First-principles data

Crystal, Symmetry, Case, Method, Result
hexagonal MnCoGe, P63/mmc, +2.4% biaxial strain in the (10-10) plane, PET-OMat-S (machine-learned potential), lowest Γ-point phonon frequency excluding acoustic modes (imaginary reported as negative) 72.66 cm^-1
Mg3Al2O6, R3m, on the lattice of Mg3Ga2O6, DFT-PBEsol, lowest Γ-point phonon frequency excluding acoustic modes (imaginary reported as negative) 85.15 cm^-1; average ε∞ 3.260; static refractive index n(0) averaged over directions 1.806; ne − no -0.033
BeCdSe2, "Pmn2_1, No. 31", -, DFT-HSE06, lowest Γ-point phonon frequency excluding acoustic modes (imaginary reported as negative) 42.70 cm^-1
GeSi7, Cm, -, GFN1-xTB (tight binding), lowest Γ-point phonon frequency excluding acoustic modes (imaginary reported as negative) 81.77 cm^-1
IrCuIn4, "P4/mmm, No. 123", -, PET-OMAD-S (machine-learned potential), lowest Γ-point phonon frequency excluding acoustic modes (imaginary reported as negative) 79.28 cm^-1
Ba2Au, "P-3m1, No. 164", +1.5% shear strain between [11-20] and [0001], DFT-HSE06, lowest Γ-point phonon frequency excluding acoustic modes (imaginary reported as negative) 56.61 cm^-1
magnesium nitride, "P6_3/mmc, No. 194", -, HSE12, lowest Γ-point phonon frequency excluding acoustic modes (imaginary reported as negative) 144.6 cm^-1
Zr6FeIn2, "P-62m, No. 189", -, DFT-r2SCAN, lowest Γ-point phonon frequency excluding acoustic modes (imaginary reported as negative) 61.71 cm^-1